- K2(OH)Br in P21/m: r2SCAN rigidity modulus 9.7 GPa, tensile modulus 24.7 GPa, Poisson's ratio ν 0.28, D_calc 2.54 g/cm³, bulk modulus −V(∂P/∂V) 18.6 GPa, elastic anisotropy index Aᵁ 1.3
- CsLiI2 (cesium lithium iodide) in Cmc2_1: r²SCAN+rVV10 average Cs Bader charge 0.82 e, average Li Bader charge 0.89 e, average I Bader charge -0.85 e
- Au2ZrGe (gold zirconium germanide) in P4/mmm: r2SCAN bulk modulus B0 133 GPa
- Ni3Pd2Pt3 intermetallic in C2/m: HSE06 calculated bandgap energy 0.00 eV
- Hf3Pt12In in P4/mmm: r2SCAN mean atoms-in-molecules (AIM) basin volume for Hf 11.3 Å3, mean atoms-in-molecules (AIM) basin volume for Pt 17.5 Å3, mean atoms-in-molecules (AIM) basin volume for In 13.2 Å3
- Cs2TcICl5 in I4mm: r²SCAN+rVV10 shifted to the HSE06 gap n(0) 1.97, clamped-ion dielectric permittivity ε(∞) 3.88, n at 589 nm 2.09, long-wavelength refractive-index anisotropy 0.108, refractive-index anisotropy at 589 nm 0.178, direct absorption edge (α = 1 μm⁻¹) 2.74 eV
- BaSn3Te4 (barium tin telluride) in Cmmm: r²SCAN+rVV10 rigidity modulus 22.5 GPa, tensile modulus 57.1 GPa, Poisson's ratio ν 0.27, D_calc 5.99 g/cm³, bulk modulus −V(∂P/∂V) 41.6 GPa, elastic anisotropy index Aᵁ 3.8
- TaV2Te6 in C2/m: r²SCAN+rVV10 stiffness coefficient c44 28.5 GPa, stiffness coefficient c55 10.5 GPa, stiffness coefficient c66 9.6 GPa, stiffness coefficient c15 -0.7 GPa, stiffness coefficient c25 0.9 GPa, stiffness coefficient c35 8.2 GPa